Computed values

Calculations on the gas-phase ion-pair formation e⁻ + GePhCl3 → GeCl3⁻ + Ph⁺ + e⁻ with PBE0-D3(BJ)//ωB97X-D3(BJ) (remark: not checked against measurements) yield a thermodynamic energy threshold E_thr at 0 K of 8.12 eV.
With CCSD(T)//ωB97X-D3(BJ), we obtain for the EI fragmentation pathway CaI + e⁻ → Ca⁺ + I + 2e⁻ (gas phase) (remark: not checked against measurements) a thermodynamic energy threshold E_thr at 0 K of 8.78 eV.
With r2SCAN-D4//ωB97X-D3(BJ), we obtain for the gas-phase DEA reaction GeCl2(OH) + e⁻ → GeCl(OH) + Cl⁻ (remark: not checked against measurements) a thermodynamic energy threshold E_thr at 0 K of -1.54 eV.
With PBE0-D3(BJ)//ωB97X-D3(BJ), we obtain for the gas-phase dissociative ionization e⁻ + BH2(iPr) → BH(iPr) + H⁺ + 2 e⁻ (remark: not checked against measurements) a thermodynamic energy threshold E_thr at 0 K of 17.90 eV.
With ωB97M-V//ωB97X-D3(BJ), we obtain for the gas-phase dissociative electron attachment e⁻ + B2Br4 → BBr2BBr + Br⁻ (parent molecule: diboron tetrabromide) (remark: not checked against measurements) a thermodynamic energy threshold E_thr at 0 K of 0.59 eV.
With PBE0-D3(BJ)//ωB97X-D3(BJ), we obtain for the gas-phase EI fragmentation AlH2(NH2) + e⁻ → [AlH(NH2)]⁺ + H + 2e⁻ (remark: not checked against measurements) a thermodynamic energy threshold E_thr at 0 K of 10.39 eV.
Calculations on the gas-phase dissociative electron attachment e⁻ + c-C4H8 → C4H7⁻ (SMILES [CH]1CCC1) + H (parent molecule: cyclobutane) with B2GP-PLYP-D3(BJ)//ωB97X-D3(BJ) (remark: not checked against measurements) yield a thermodynamic energy threshold E_thr at 0 K of 4.29 eV.
Calculations on dissociative electron attachment to gas-phase SbF yielding F⁻ and Sb with r2SCAN-D4//ωB97X-D3(BJ) (remark: not checked against measurements) yield a thermodynamic energy threshold E_thr at 0 K of 0.92 eV.
With PBE0-D3(BJ)//ωB97X-D3(BJ), we obtain for the electron-impact fragmentation of ScCl3(CO) gas into the cation ScCl2(CO)⁺ and the atomic anion Cl⁻ (remark: not checked against measurements) a thermodynamic energy threshold E_thr at 0 K of 8.33 eV.
Calculations on the gas-phase dissociative electron attachment e⁻ + Zn(dmae) → Zn + dmae⁻ (dmae: 2-dimethylaminoethoxo) with r2SCAN-D4//ωB97X-D3(BJ) (remark: not checked against measurements) yield a thermodynamic energy threshold E_thr at 0 K of 0.08 eV.
Calculations on the gas-phase dissociative ionization e⁻ + BH(OH2) → BH⁺ + H2O + 2 e⁻ with ωB97M-V//ωB97X-D3(BJ) (remark: not checked against measurements; a structure keeps a stray imaginary mode; the neutral has a lower form) yield a thermodynamic energy threshold E_thr at 0 K of 10.08 eV.
With B2GP-PLYP-D3(BJ)//ωB97X-D3(BJ), we obtain for the gas-phase dissociative electron attachment e⁻ + TiMeF → TiF + CH3⁻ (remark: not checked against measurements) a thermodynamic energy threshold E_thr at 0 K of 2.76 eV.